Simulation summary

Task: estimate the DFT (PBE) result for Ag11CuSn4 in Pm (-3% (001) biaxial strain).
Answer: elastic strain energy 10.31 meV per atom and mean in-plane stress (negative in compression) -2.369 GPa

Q: What does PBE+D3(BJ) give for CdI2-type hafnium disulphide (-3.6% (0001) biaxial strain, out-of-plane dimension fixed)?
A: The elastic strain energy is 33.31 meV per atom and the mean in-plane stress (negative in compression) is -7.263 GPa.